When the initial uptake of MoOCl4 with no inhibitor on bare Cu(111) versus amorphous SiO2 with 4.1 OH per nm² (precursor at 10 Pa) is calculated with transition-state theory on rev-vdW-DF2//r2SCAN+rVV10 (no better than guessing on published processes) (remark: this method missed its lab check on sticking probabilities; first steps on ideal surfaces, not a film's selectivity; one patch of a glass that a learned potential made; the limits are for a further step that takes 1 s or no time; the slab has a lower form; this approach missed its lab check on selectivity; uptake on Cu(111) may be too high), the lower bound on log10(r_uptake on Cu(111) / r_uptake on SiO2) at 550 °C is -0.3 and the upper bound on log10 of the uptake-rate ratio, Cu(111) to SiO2, at 550 °C is 3.2.